Calculated properties

- pristine TiN(100), recoil ejection of N from the surface, kick 50° from the outward normal at a random open azimuth to the N atom, which has 5 N-Ti bonds to the surface and is outermost, 0.71 nm² cell at 0 K, one trajectory after a recoil of 12.61 eV: r2SCAN molecular dynamics height gained by the nitrogen atom after 6.34 fs 0.53 Å, height gained by the nitrogen atom after 12.65 fs 1.04 Å, height gained by the nitrogen atom after 18.67 fs 1.51 Å, height gained by the nitrogen atom after 26.6 fs 2.02 Å, height gained by the nitrogen atom after 37.5 fs 2.52 Å, height gained by the nitrogen atom after 51.65 fs 3.02 Å